{"formula": "CoTi4S8", "sg": "C2/m", "xc": "r2SCAN + SOC", "magnetic anisotropy constant K [MJ/m³]": 0.11, "anisotropy energy E_ani [meV per magnetic atom]": 0.15}
{"formula": "GeS2Se2Sr2", "sg": "Ama2, No. 40", "case": "conduction electrons", "xc": "r2SCAN + SOC", "Seebeck coefficient at 600 K and a carrier concentration of 1e+21 cm⁻³ [μV/K]": -30}
{"formula": "manganese(IV) sulfate (Mn(SO4)2)", "sg": "P-1, No. 2", "xc": "r2SCAN+U+rVV10", "avg. Bader charge (Mn) [e]": 2.12, "avg. Bader charge (S) [e]": 4.06, "avg. Bader charge (O) [e]": -1.28}
{"formula": "AgIr2La2", "sg": "Immm, No. 71", "xc": "r²SCAN", "absolute value of eQV_zz/h at the iridium nucleus [MHz]": 561, "highest Ir NQR frequency [MHz]": 304}
{"formula": "Au2HgTe2", "sg": "C2/m, No. 12", "case": "197Au Mössbauer parameters", "xc": "r2SCAN+rVV10", "Mössbauer quadrupole splitting of gold [mm/s]": -4.89, "V_zz at the Au nucleus [×10²¹ V/m²]": -45.9, "EFG asymmetry parameter η at the Au site": 0.18}
{"formula": "m-zirconia", "case": "oxygen–hydrogen complex (O_i–H_i)", "xc": "HSE", "metastable (3+/2+) CTL above the VBM [eV]": 0.92, "metastable (3+/2+) CTL below the CBM [eV]": 4.36, "metastable (2+/1+) CTL above the VBM [eV]": 0.72, "metastable (2+/1+) CTL below the CBM [eV]": 4.57, "metastable (1+/0) CTL above the VBM [eV]": 2.63, "metastable (1+/0) CTL below the CBM [eV]": 2.66}
{"formula": "Pt2Zn3", "sg": "C2/m", "xc": "r²SCAN", "V_zz at the Pt nucleus [×10²¹ V/m²]": -13.5, "EFG asymmetry parameter η at the Pt site": 0.34}
{"formula": "KO2Pt", "sg": "Cmcm, No. 63", "xc": "r2SCAN shifted to the HSE06 gap", "n(589 nm)": 1.76}
{"formula": "ScCoIrGa", "sg": "F-43m", "case": "193Ir Mössbauer spectrum", "xc": "r²SCAN", "Mössbauer quadrupole splitting of iridium [mm/s]": -0.20, "V_zz at the Ir nucleus [×10²¹ V/m²]": -1.28, "EFG asymmetry parameter η at the Ir site": 0.00}
{"formula": "stannite Cu2ZnGeS4", "sg": "I-42m", "case": "Mn on Zn's site, in the growth that favours it most", "xc": "r2SCAN with HSE06 band edges", "formation energy E_f of the defect with charge 0 for a Fermi level at the top of the valence band [eV]": 0.00}
{"formula": "KO2", "sg": "Immm", "xc": "r²SCAN", "opposite-spin valence band edge below the VBM [eV]": 0.63, "onset of opposite-spin states above the bottom of the conduction band [eV]": 4.41}
{"formula": "MgPd2Pt5", "sg": "I4/mmm, No. 139", "xc": "r²SCAN", "V_zz at the Pd nucleus [×10²¹ V/m²]": -0.08}